DFT results

* Mo substituting for Co at the coincidence interface of Si-terminated CoSi2(111) with Ru(0001), substituting on the most open Co site, one solute atom per 0.86 nm², matched at 7:13 surface cells, rotated by 5.2°, Ru strained by 2% and 2%: DFT-r2SCAN (remark: not checked against measurements; an idealized interface, with no sites tried inside the Ru) segregation energy from its most stable form, off the lattice sites beside an empty Co site, in bulk CoSi2 (negative if bound) -1.68 eV
* Si vacancy near the Si₂N₂O/Si(001) interface, 5.0 Å from interface 2 into the Si, bonded to 4 Si atoms: DFT-HSE06 (remark: one site in one model; its rebonding leaves an atom further out short of a bond) total spin magnetization in charge state +1 1 μ_B, nearest Si–Si spacing across the vacancy for q = +1 2.38 Å, Hirshfeld spin population of the most spin-polarized atom, Si, charge state +1 0.43 μ_B
* reaction Al(CH3CH(CH2)CH3)I* → Al(CH3CH(CH2)CH3)* + I* on Al/Cu-terminated η2-CuAl(001) (axes b < c < a): rev-vdW-DF2 (remark: this method puts whole depositions too far uphill) ΔEr (each adsorbed species calculated separately) -0.07 eV
* dissociation of adsorbed Ru(acac)2(CO)₂ into Ru(acac)(CO)₂* and acac* on ruthenium(101̄5) bearing an O precoverage of 5.9 nm⁻², 1.69 nm² cell, acac: acetylacetonate: optB88-vdW//rev-vdW-DF2 (remark: the same calculation in rev-vdW-DF2 missed its lab check on clean surfaces' barriers; the layer rearranges into a higher form than its reference, and a lower one may exist; the search may have missed a lower arrangement of the layer; the clean surface was searched harder than the layer; DFT didn't follow the whole path; the clean surface's value is doubtful; it binds differently on the clean surface) transition-state energy relative to that on the clean surface, both referenced to the gas phase 2.28 eV
* reactant complex of the gas-phase protolysis Cu(hfac)(vtms) + H2O2 → Cu(vtms)(OOH) + Hhfac, singlet; Hhfac: hexafluoroacetylacetone (enol), hfac: hexafluoroacetylacetonate, vtms: vinyltrimethylsilane, SiC5H12: ωB97X-D3(BJ) length of the Cu–O bond that is cleaved in the reaction 1.99 Å, Cu–O Mayer BO (bond cleaved in the reaction) 0.74, length of the H–O bond that is cleaved in the reaction 0.98 Å, H–O Mayer BO (bond cleaved in the reaction) 0.95, d(Cu–O) for the bond formed by the reaction 2.54 Å, Cu-O Mayer bond order (bond formed by the reaction) 0.11
* Pca2_1 Hf₀.₅Zr₀.₅O₂ (001) slab in vacuum (4 cation layers), [001] polar axis, Hf and Zr on alternating atomic planes, H₂O adsorbed on both surfaces at 2 per 26 Å² each: r2SCAN+rVV10 (remark: the same calculation in HSE06 missed its lab check; it may have no barrier to the lower form; sensitive to the arrangement of H; only metastable; the k-mesh can miss a band edge) ionisation energy from the bulk band edge (polarisation's positive face) 4.80 eV, depth of the bulk valence band maximum below the vacuum level of the negative polar face 5.37 eV
* the gas-phase protolysis HfF4 + CH3C(O)OH → Hf(CH3C(O)O)F3 + HF: r2SCAN-D4//ωB97X-D3(BJ) (remark: the same calculation in ωB97M-V missed its lab check on activation energies; the saddle lies below the separated products) enthalpy of the singlet transition state relative to the separated reactants at 298 K -35.6 kJ mol⁻¹
* the reaction Ru(chd)(CO)3(g) + AlH(CH3)2(g) → RuAl(s) + 1/2 chd(g) + 1/2 C6H6(g) + 3 CO(g) + 2 CH4(g), chd: 1,3-cyclohexadiene: rev-vdW-DF2 (remark: this method missed its lab check, putting depositions too far uphill) ZPE-uncorrected reaction energy (electronic energies only) -0.35 eV, ΔG at 200 °C with each gas at 1 bar -2.81 eV, ΔG at 300 °C with each gas at 1 bar -3.30 eV, ΔG at 400 °C with each gas at 1 bar -3.78 eV
* β-Si₃N₄(0001) with surface densities of 6.0 nm⁻² for NH₂ and 6.0 nm⁻² for NH, band of the symmetric N-H stretch of weakly hydrogen-bonded NH2 bonded to Si (one mode per cell) at the reacting site after the step N-H* + N-HfCl3* → (N)2HfCl2* + HCl (earlier: HfCl4 binds at N-H and loses Cl as HCl), slab model with a cell area of 1.5 nm²: rev-vdW-DF2 (remark: not checked against measurements; the product may have lower forms) integrated IR absorption intensity per cell, polarised along the surface normal 1.5 km/mol
* bilayer of MoSiGeN4 (N-Si-N-Mo-N-Ge-N from the bottom) in AbBcBbA CaAbAaC stacking, stacking listed bottom to top, anions in uppercase: HSE06 on r2SCAN+rVV10 geometries (remark: not checked against measurements) VB edge position at Γ relative to E_vac on the upper side -6.180 eV, layer 1 contribution to the VBM (layers counted from the bottom) 1 %, layer 2 contribution to the VBM (layers counted from the bottom) 99 %, CBM at K vs. vacuum (top surface) -4.970 eV, fraction of the CBM state localized on layer 1 from the bottom 100 %, fraction of the CBM state localized on layer 2 from the bottom 0.00 %
* wurtzite GaN with Li on 16.7% of the cation sites and Ta on 16.7% of the cation sites, stress-free, one quasi-random Ga32Li8Ta8N48 cell, uniform polarization reversal through the layered hexagonal structure: HSE06 on r2SCAN+rVV10 geometries calculated E_gap (at the transition state) 0.96 eV
* bare GaAs(110) surface, surface As atom (bonded to 3 Ga, and to Si of the adsorbate; 0.4 Å below the adsorbate-free surface's top heavy atom) beside reacted SiH2I2 (split into H2ISi (on As) and I (on Ga)), 0.74 nm⁻² coverage: PBEsol ΔSCF on r2SCAN+rVV10 geometries (remark: its lab check passed, but had no case like this; its calibration, in a metal, may not carry over; other products may be lower) BE(As 3d5/2) relative to E_vac of the surface prior to adsorption (single-line experimental calibration) 46.27 eV